Simulation summary

| compound | system | functional | remark | difference in gas-referenced transition-state energy between the covered and clean surfaces (covered − clean) [eV] |
|---|---|---|---|---|
| splitting of surface-bound N$_2$O into surface-bound NO and one nitrogen adatom on iridium (111) precovered with methylcyclopentadienyl at an areal density of 1.9 nm⁻² | simulation cell of 1.61 nm² in the surface plane | RPBE//rev-vdW-DF2 | the barrier may be too high, as the path starts above the reactants' lowest state; the clean surface's cell may differ in width | -0.02 |
| N$_2$H$_4$(ads) → NH$_2$NH(ads) + H(ads) on Ru(10-15) at a PhEt precoverage of 1.8 nm⁻² | 1.69 nm² cell, PhEt: ethylbenzene | optB88-vdW//rev-vdW-DF2 | the same calculation in rev-vdW-DF2 missed its lab check on clean surfaces' barriers; the clean surface's cell may differ in width | 0.56 |
| CH$_3$CH(CH$_3$)OH* → CH$_3$C(CH$_3$)OH* + H* on Rh(111) with 2.5 nm⁻² of preadsorbed N,N'-dimethylacetamidinate | 1.57 nm² cell, Me-amd: N,N'-dimethylacetamidinate | optB88-vdW//rev-vdW-DF2 | the same calculation in rev-vdW-DF2 missed its lab check on clean surfaces' barriers; it binds differently on the clean surface; the clean surface's cell may differ in width | 0.19 |
| elementary reaction Mo(C$_6$H$_6$)$_2$(ads) → Mo(cyclo[CCHCHCHCHCH])(C$_6$H$_6$)(ads) + H(ads) on Mo(321) bearing 6.6 pre-adsorbed CO per nm² | simulation cell of 1.67 nm² in the surface plane | optB88-vdW//rev-vdW-DF2 | the same calculation in rev-vdW-DF2 missed its lab check on clean surfaces' barriers; it binds differently on the clean surface | 2.00 |
| reaction H2O* + O* → 2 OH* on Ni/Si-terminated NiSi(111) precovered with 13.0 O per nm² | simulation cell of 1.16 nm² in the surface plane | rev-vdW-DF2 | this method missed its lab check on clean surfaces' barriers; the layer has a lower arrangement that the search missed; the surface itself rearranges; the layer rearranges into a lower form than its reference; may include a further rebuilding of the surface; the top lies below the separated reactants or products | -2.00 |